When In4Ga4Te7I (P1) (middle pair) is calculated with r2SCAN meta-GGA (remark: doubtful: it includes the strain energy of another functional's geometry), the binding energy E_b of the defect pair (negative for attraction) is 0.436 eV. We ran r2SCAN+SOC on Al7Ga6Sr2Si (P1) (two widely spaced dopants) (remark: doubtful: it includes the strain energy of another functional's geometry) and found that its binding energy E_b of the defect pair (negative for attraction) is -0.021 eV. We ran mBEEF on Mg6La3Zn3AsP8 (P-62m) (middle pair) (remark: doubtful: it includes the strain energy of another functional's geometry) and found that its binding energy E_b of the defect pair (negative for attraction) is 0.012 eV. We ran MACE-MPA-0+D3(BJ) (machine-learned potential) on In7PbO12 (P1) (middle pair) and found that its binding energy E_b of the defect pair (negative for attraction) is 0.078 eV. We ran MACE-MPA-0 (machine-learned potential) on CdAl8Mn3Si (Cm) (middle pair) and found that its binding energy E_b of the defect pair (negative for attraction) is 0.166 eV. We ran DFT (PBEsol) on La6Pd9Au3Si2Sb10 (C222) (close pair) (remark: doubtful) and found that its binding energy E_b of the defect pair (negative for attraction) is -0.337 eV. We ran rVV10 on As14Au2Te19 (P1) (near configuration) (remark: doubtful: the cells may differ in a second way, such as a distortion that only some of them made, so their differences needn't come from the stated change) and found that its binding energy E_b of the defect pair (negative for attraction) is -0.236 eV. We ran r2SCAN+SOC on SnAl8Sr9Si18 (P1) (middle pair) (remark: doubtful: it includes the strain energy of another functional's geometry) and found that its binding energy E_b of the defect pair (negative for attraction) is 0.137 eV.